First-principles data

CdTiTeO<sub>6</sub> (P312)
functional: GW (G₀W₀@r2SCAN)
theoretical band gap: 4.21 eV

NiCu<sub>2</sub> (C2/m)
functional: r²SCAN
theoretical band gap: 0.00 eV

Ta<sub>2</sub>NbVS<sub>8</sub> (Pmm2)
functional: HISS
theoretical band gap: 0.00 eV

Mo<sub>4</sub>W<sub>3</sub>Al (Pmmm)
functional: HSE06
theoretical band gap: 0.00 eV

ordered Ba<sub>0.25</sub>Sr<sub>0.75</sub>O (Pm-3m), (001)-plane biaxial strain: +2%, cell clamped out of plane
functional: HSE06
theoretical band gap: 3.88 eV

V<sub>2</sub>MoN<sub>3</sub> (R32), lattice parameters set to Ta<sub>2</sub>MoN<sub>3</sub> values
functional: HSE12s
theoretical band gap: 0.00 eV

ScPdCoGa (F-43m)
functional: GGA-PBEsol
remark: not the ground state
theoretical band gap: 0.00 eV

LiZrRhSn (F-43m), (001) biaxial strain, ε = -0.75%
functional: revTPSS
theoretical band gap: 1.30 eV

La2SeO5 (Aem2), at 8 GPa
functional: HSE06
theoretical band gap: 4.33 eV

RbLiI2O6 (Pm)
functional: r²SCAN
theoretical band gap: 3.56 eV

PdCu<sub>4</sub>Sb (F-43m)
functional: GGA-PBEsol
theoretical band gap: 0.00 eV

H<sub>2</sub>InI<sub>5</sub> (P1)
functional: HSE06+D3(BJ)
theoretical band gap: 3.18 eV

sodium metaborate (Cmc2<sub>1</sub>), +3% axial strain along [010] at fixed cross-section
functional: HSE06
theoretical band gap: 5.88 eV

Sr<sub>2</sub>Mn<sub>4</sub>PbGe<sub>3</sub> (Amm2)
functional: SOGGA
theoretical band gap: 0.00 eV

NaLi2YP2 (P-3m1), on the lattice of NaLi2AcP2
functional: mBJ
theoretical band gap: 1.14 eV

Ruddlesden-Popper barium orthostannate, +1% axial strain along [001] at fixed cross-section
functional: GW (G₀W₀@HSE06)
theoretical band gap: 5.02 eV

In<sub>5</sub>SnSb<sub>3</sub>Te (P1), -3.6% [010] uniaxial strain
functional: r²SCAN
remark: doubtful: the gap is so narrow that the bands may be crossed or inverted
theoretical band gap: 0.07 eV

ZrMoS<sub>4</sub> (Pm), (001) biaxial strain, ε = -1.5%
functional: HSE06+D3(BJ)
theoretical band gap: 0.00 eV

CuPt-ordered In<sub>0.5</sub>Al<sub>0.5</sub>P, at a pressure of 3 GPa
functional: GW (G₀W₀@PBEsol)
theoretical band gap: 1.91 eV
measured: In0.5Al0.5P (alloy, F-43m): smallest direct gap = 2.61 eV (film, 6e+17 carriers per cm³, p-type cladding layer in laser structure, photoreflectance)

1T-tin diselenide (P-3m1)
functional: r2SCAN+rVV10
theoretical band gap: 0.89 eV
measured: band gap = 1.02 eV

VWS₂Se₂ (Cm, No. 8), at the lattice parameters of MoWS₂Se₂
functional: HSE06
theoretical band gap: 0.00 eV

Ba<sub>2</sub>TlIO<sub>6</sub> (R-3)
functional: GW (G₀W₀@PBE)
theoretical band gap: 3.54 eV

zinc silicate (I-42m), at a pressure of 3 GPa
functional: HSEsol
theoretical band gap: 4.56 eV
measured: Zn2SiO4 (willemite, R-3) at ambient pressure: band gap = 5.4 eV

Pb<sub>5</sub>ZnSe<sub>2</sub>Te<sub>4</sub> (P3m1)
functional: r2SCAN0
theoretical band gap: 1.77 eV

MnFe (P4/mmm)
functional: TM
theoretical band gap: 0.00 eV

ruthenium diselenide (C2/m)
functional: SCAN+rVV10
theoretical band gap: 0.28 eV
measured: RuSe2 (Pa-3): band gap = 0.9 eV

In<sub>2</sub>Te (Cmcm), (100) biaxial strain, ε = +1%
functional: HISS+SOC
theoretical band gap: 0.00 eV

VTiSiGe<sub>3</sub> (C2)
functional: SCAN
theoretical band gap: 0.00 eV

Sn2PbSiO8 (C2/m)
functional: r2SCAN+rVV10
theoretical band gap: 0.93 eV

Rb2Au6SiGe (R3m)
functional: r²SCAN
theoretical band gap: 0.19 eV

MoAlSb (I4mm)
functional: LDA
theoretical band gap: 0.00 eV

InAl3P3As (Amm2)
functional: HSE06
theoretical band gap: 1.59 eV